compound & space group & case & functional & remark & substitution energy E$_{sub}$ [eV] \\
\hline
La2Pd3ZnSn4 & C222 & Sb substituting for Sn (site 1 of 3), 1 in 12 & SG4 & - & 0.13 \\
monoclinic K$_{2}$HTiF$_{7}$ & No. 11 & substitutional vanadium on the titanium site, 1/4 substitution & r2SCAN & - & 2.69 \\
orthorhombic MoP$_{2}$ & No. 36 & Ru$_{\mathrm{Mo}}$ defect, 1/12 substitution & r²SCAN+D3(BJ)-ATM & - & 0.78 \\
trigonal YScN$_{2}$ & No. 164 & S$_{\mathrm{N}}$ defect (next to 6 Y), 1/24 substitution & MACE-MPA-0+D3(BJ) (machine-learned potential) & - & 0.44 \\
rhombohedral TiTaC & No. 160 & Hf$_{\mathrm{Ta}}$ defect (site 1 of 2), 1/8 substitution & AM05 & doubtful: it includes the strain energy of another functional's geometry & -0.13 \\
rock salt TiN & No. 225 & Ba$_{\mathrm{Ti}}$ defect, 1/27 substitution & SevenNet-l3i5 (machine-learned potential) & - & 8.47 \\
cubic La$_{5}$Ru$_{3}$Ga$_{2}$ & No. 199 & Zn$_{\mathrm{Ga}}$ defect, 1/8 substitution & SevenNet-0 (machine-learned potential) & - & 0.63 \\
rhombohedral TiTaCo$_{3}$Cu & No. 160 & Zr$_{\mathrm{Ti}}$ defect, 1/4 substitution & HSE06 & doubtful: the cells may differ in a second way, such as a distortion that only some of them made, so their differences needn't come from the stated change & -0.07 \\
trigonal ZrTiSnS$_{6}$ & No. 156 & Ta$_{\mathrm{Ti}}$ defect, 1/4 substitution & LDA & doubtful: it includes the strain energy of another functional's geometry & 0.70 \\
hexagonal Nb$_{3}$S$_{4}$ & No. 176 & Gd$_{\mathrm{Nb}}$ defect, 1/12 substitution & MACE-MPA-0 (machine-learned potential) & - & -0.66 \\
chalcopyrite ZnSiAs$_{2}$ & No. 122 & Mg$_{\mathrm{Zn}}$ defect, 1/10 substitution & HSE06 & - & -0.37 \\
hexagonal ZrRhSn & No. 190 & Ag$_{\mathrm{Rh}}$ defect (9-fold site), 1/12 substitution & PET-MAD-S 1.6 (machine-learned potential) & - & 2.21 \\
orthorhombic Ca$_{2}$In$_{8}$Sn & No. 65 & Sc$_{\mathrm{Ca}}$ defect, 1/6 substitution & HSE06 & - & 0.13 \\
Hf2Zr2NbS10 & P3m1 & I substituting for S (site 4 of 10), 1 in 30 & LDA & doubtful: it includes the strain energy of another functional's geometry & 0.40 \\
tetragonal ZrPt$_{5}$As & No. 123 & Sn$_{\mathrm{As}}$ defect, 1/4 substitution & rVV10 & doubtful: it includes the strain energy of another functional's geometry & -0.58 \\
VNi2Si3 & R3m & As substituting for Si (site 2 of 3), 1 in 12 & r2SCAN & - & 0.81 \\